DFT results

LN-type ZnTiO3 by r²SCAN -> elastic constant (C11) 341 GPa, elastic constant (C12) 171 GPa, elastic constant (C13) 122 GPa, elastic constant (C33) 270 GPa, elastic constant (C44) 68.9 GPa, elastic constant (C14) 11.9 GPa
Zr2Al3Si2 (space group C2/m) by r²SCAN -> field gradient Vzz (Zr) -4.90 ×10²¹ V/m², field gradient's asymmetry (Zr) 0.19, quadrupole coupling size (Zr) 20.9 MHz, highest NQR line (Zr) 6.21 MHz, field gradient Vzz (Si) 0.86 ×10²¹ V/m², field gradient's asymmetry (Si) 0.84
Pd5TlSe (space group P4/mmm) by r²SCAN -> bulk modulus 140 GPa
triclinic C16H22N10O10 (space group P-1) by HSE -> calculated band gap 3.87 eV